* AgBiSTe (P4/nmm): LDA calculated Eg 0.00 eV
* C7NH3S (P1): r²SCAN+rVV10 (remark: doubtful: it includes the strain energy of another functional's geometry) heat of formation 0.02 eV atom⁻¹
* Ba2Se3 (barium selenide) (Cmc21), (0 1 0) facet, 8.8 Å film: HSE calculated minimum vertical band gap 2.367 eV
* Ti3Cu4Si2 (P-62m), neutral Ti-on-Cu antisite (12-fold site), 27-atom cell, from the pure elements: r²SCAN+rVV10 (remark: doubtful: it includes the strain energy of another functional's geometry) E_form 0.64 eV
* Mn-Co-Ga compound Mn6Co5Ga (Cmmm), (0 1 0) facet, 12.0 Å film: r²SCAN density of states within about 0.2 eV of the Fermi energy 0.580 states/eV per atom, near-EF spin polarization -23.03 %, largest local spin magnetic moment μ_spin 3.838 Bohr magnetons
* SrNiSi2 (R-3m), (10-10) surface, 6.7 Å film: r²SCAN+rVV10 surface energy per unit area 1.47 J/m2
* Mn-Ag-Cu-Al compound MnAgCuAl (F-43m): SOGGA largest local spin magnetic moment μ_spin 3.544 Bohr magnetons, MAE (positive for easy axis) 0.000 meV/atom, MAE density (easy axis if positive) 0.000 MJ/m³, atomic orbital magnetic moment (most magnetic element) 0.003 Bohr magnetons
* Zr2Ti3NbN6 (zirconium titanium niobium nitride) (P3m1): HSE density of states within about 0.4 eV of the Fermi energy 0.323 states/eV per atom